First-principles data

## SrNbO3 (R-3c)
AM05 results
remark: doubtful: it includes the strain energy of another functional's geometry
relative energy vs. the I4/mcm polymorph: 0.010 meV atom⁻¹

## monoclinic cobalt digermanide (CoGe2) (C2/m)
HSE06 results
remark: doubtful: it includes the strain energy of another functional's geometry
relative energy vs. the I4/mcm polymorph: -2.44 meV atom⁻¹